Simulation summary

| Crystal | System | Method | Remark | Energy (enthalpy) relative to AbBcBbA BcCaCcB stacking [meV per unit cell] | Interlayer spacing between the facing atomic planes [Å] |
|---|---|---|---|---|---|
| parallel WSi$_{2}$N$_{4}$ bilayer halfway between AbBcBbA BcCaCcB and AbBcBbA CaAbAaC stacking | compressive normal stress of 4 GPa across the layers, letters run bottom to top, capital letters denote anions | r2SCAN+rVV10 | not checked against measurements | 26.23 | 2.808 |